Q: What does r²SCAN give for Se at the P position in zinc blende indium(III) phosphide (charge +1)?
A: The mean QTAIM charge q(In) of 4 atoms 2.7 Å from the centre of the defect is 0.85 e and the mean QTAIM charge q(P) of 11 atoms 4.2 Å from the centre of the defect is -0.82 e.

Task: estimate the r²SCAN result for vacancy-assisted In migration in tetragonal niobium trialuminide (NbAl3) (space group I4/mmm, no. 139) (on Al's site, paired with a vacancy of Al).
Answer: Bader charge of In in the lowest-energy configuration -0.83 e, μ(In) in the lowest-energy state 0 μB, ΔV_rel (ground state) 3.9 Å³, shortest In-Al distance in the lowest-energy state 2.72 Å and shortest In-Nb distance in the lowest-energy state 2.89 Å

Q: What does r²SCAN give for Al on Hf's site next to In on Hf's site in monoclinic HfO2 (space group P21/c) (charge -2, atom: In with 7 O at 2.11 to 2.54 Å, part of the defect)?
A: The In Bader charge q (ground state) is 1.99 e.

Task: estimate the r²SCAN result for In on Nb's site in amorphous NbN (mean over sites) (remark: a learned potential made the glass).
Answer: net atomic charge of In from Bader analysis 0.83 e, volume assigned to indium by Bader partitioning of the charge density 15.3 Å³, local magnetic moment of In 0 μB and nearest-neighbour distance from In 2.23 Å

Q: What does r²SCAN give for indium in place of an tantalum atom in amorphous Cu50Ta50 (mean over sites) (remark: a learned potential made the glass)?
A: The net atomic charge of In from Bader analysis is -0.16 e, the volume assigned to indium by Bader partitioning of the charge density is 18.1 Å³, the local magnetic moment of In is 0 μB and the nearest-neighbour distance from In is 2.58 Å.

Task: estimate the r²SCAN result for In migration by the vacancy mechanism in Mo2C (space group Pbcn) (on Mo's site, paired with a vacancy of Mo, axes a < c < b).
Answer: Bader charge of In in the lowest-energy configuration 0.69 e, μ(In) in the lowest-energy state 0 μB, ΔV_rel (ground state) -0.6 Å³, shortest In-C distance in the lowest-energy state 2.64 Å and shortest In-Mo distance in the lowest-energy state 2.68 Å

Q: What does r²SCAN give for In at the Ga position adjacent to a Ga self-interstitial in wurtzite gallium(III) nitride (charge +1, atom: In with 4 N at 2.10 to 2.16 Å, part of the defect)?
A: The In Bader charge q (ground state) is 1.55 e.

Q: What does r²SCAN give for vacancy-assisted In migration in hexagonal tungsten carbide (WC) (space group P-6m2, no. 187) (on C's site, paired with a vacancy of C)?
A: The Bader charge of In in the lowest-energy configuration is -0.18 e, the μ(In) in the lowest-energy state is 0 μB, the ΔV_rel (ground state) is 17.2 Å³, the shortest In-W distance in the lowest-energy state is 2.40 Å and the shortest In-C distance in the lowest-energy state is 2.83 Å.

Task: estimate the r²SCAN result for indium in place of an ruthenium atom in amorphous Ru72B28 (mean over sites) (remark: a learned potential made the glass).
Answer: net atomic charge of In from Bader analysis 0.70 e, volume assigned to indium by Bader partitioning of the charge density 13.5 Å³, local magnetic moment of In 0 μB and nearest-neighbour distance from In 2.46 Å

Task: estimate the r²SCAN result for Al on In's site next to Mo on In's site in bixbyite In2O3 (space group Ia-3) (charge +3, on the In site with 6 O at 2.18 Å and the In site with 6 O at 2.13 to 2.23 Å).
Answer: In Bader charge (one atom, 2.8 Å from the defect center) 1.93 e, O Bader charge (one atom, 2.9 Å from the defect center) -1.38 e, O Bader charge (one atom, 3.0 Å from the defect center) -1.26 e, O Bader charge (one atom, 3.6 Å from the defect center) -1.13 e, O Bader charge (one atom, 3.7 Å from the defect center) -1.40 e and In Bader charge (one atom, 3.8 Å from the defect center) 1.93 e

Task: estimate the r²SCAN result for In migration by the vacancy mechanism in Mo3Al (space group Pm-3n) (on Mo's site, paired with a vacancy of Mo).
Answer: Bader charge of In in the lowest-energy configuration -0.21 e, μ(In) in the lowest-energy state 0 μB, ΔV_rel (ground state) 0.8 Å³, shortest In-Al distance in the lowest-energy state 2.70 Å and shortest In-Mo distance in the lowest-energy state 2.88 Å